{"formula": "initially bare a-InGaZnO₄ with 0.9 HBr adsorbed per nm²", "case": "surface unit cell of 1.16 nm²", "xc": "r²SCAN+rVV10", "remark": "one patch of a glass that a learned potential made", "initial mean Bader charge of surface Zn later bonded to 1 added Br [e]": 1.28, "Q_Bader (mean, after modification) of surface Zn bonded to 1 added Br [e]": 1.26, "initial mean bond distance to back-bonded O neighbors, intact bonds, for surface Zn that takes up 1 added Br [Å]": 1.903, "mean interatomic distance along intact Zn–O back bonds in the modified surface, for surface Zn binding 1 added Br [Å]": 1.978}
{"formula": "α-cristobalite SiO2(101) with 4.9 single silanols per nm²", "case": "band of the C-C stretch of CH bonded to two C (mixed with the bend of CH bonded to two C; the highest in wavenumber of 4 such; 2 modes per cell) at the reacting site after the step O-H* + SiPh(OMe)3 → O-SiPh(OMe)2* + MeOH, 1.6 nm² cell", "xc": "rev-vdW-DF2", "remark": "the product may have lower forms", "d_avg of the bonds involved in the stretching mode [Å]": 1.399}